First-principles data

compound & system & method & remark & net Bader charge on the adsorbate [e] & work function change on adsorption [eV] & highest harmonic wavenumber of the adsorbate [cm-1] \\
\hline
CH3CH2OH* on N(CH3)2-precovered Mo(110), 4.5 N(CH3)2 nm⁻² & slab cell with a surface area of 1.12 nm² & rev-vdW-DF2 & the layer rearranges into a higher form than its reference, and a lower one may exist & -0.11 & 0.22 & 3238 \\
atomic Cl adsorbed on Si-terminated CoSi2(111) precovered with 5.4 Co per nm² & 1.12 nm² cell & rev-vdW-DF2 & - & -0.51 & 0.25 & 198 \\
C atom adsorbed on Ir(111) at a CO precoverage of 7.8 nm⁻² & slab cell with a surface area of 1.03 nm² & rev-vdW-DF2 & - & -0.46 & 0.00 & 603 \\
Rh(C2H4)2(acac) adsorbed on Rh(211) precovered with 11.2 H per nm² & 1.78 nm² cell, acac: acetylacetonate & rev-vdW-DF2 & - & -0.02 & -1.18 & 3112 \\